| Formula | Case | Method | Remark | Segregation energy ΔE<sub>seg</sub> from a bulk Cu substitutional site (negative if bound) [eV] |
|---|---|---|---|---|
| Li-doped Σ3 (111)[1-10] symmetric tilt grain boundary of fcc Cu | solute in place of a boundary-plane Cu atom, 1 per 0.66 nm² | r2SCAN meta-GGA | this method missed its lab check | -0.01 |
| vanadium at the coincidence-lattice interface of copper (111) with the titanium-terminated (111) face of TiN | on the most open Cu position, 1 solute per 0.66 nm², 4:3 surface-cell ratio, 30° in-plane rotation, TiN under -2.4% and -2.4% strain | r2SCAN meta-GGA | not checked against measurements; an idealized interface, with no sites tried inside the TiN | -0.43 |